Simulation summary

With hybrid DFT (HSE06), we obtain for tetragonal Y2OsPt3Si4 in P-4m2 ((001) in-plane biaxial strain of +2.4%, no out-of-plane cell relaxation) a D(E) averaged from about 0.2 eV below to about 0.2 eV above E_F of 0.244 states/eV per atom, a strain energy of 23.62 meV per atom and a mean in-plane normal stress in the tension-positive convention of 8.859 GPa.
With DFT-PBEsol, we obtain for tetragonal Cu3FePdNi3 in P4mm a D(E) averaged from about 0.2 eV below to about 0.2 eV above E_F of 1.009 states/eV per atom, a degree of spin polarisation around E_F of -37.76 % and a largest atomic spin magnetic moment of 2.727 μB.